Calculated properties

Compound, Space group, Case, Method, Calculated bandgap energy [eV]
NiBiNO, "P4/nmm, no. 129", P = 6 GPa, HSE, 0.0
Rb2InGaAs2O, "Cm, no. 8", P = 3 GPa, r²SCAN, 1.5